{"compound": "Zn2TeSO8", "space_group": "P-4m2", "method": "HSE06", "m_e* [m_e]": 0.55}
{"compound": "C6H5BrN2", "space_group": "P-1", "system": "at 2 GPa", "method": "r²SCAN+D3(BJ)", "remark": "doubtful", "m_e* [m_e]": 1.96}
{"compound": "FrRb2NbTe4", "space_group": "I-42m", "method": "PBEsol", "m_e* [m_e]": 0.76}
{"compound": "rhombohedral Sc2C3N6", "space_group": "R-3c, #167", "method": "PBEsol", "m_e* [m_e]": 1.41}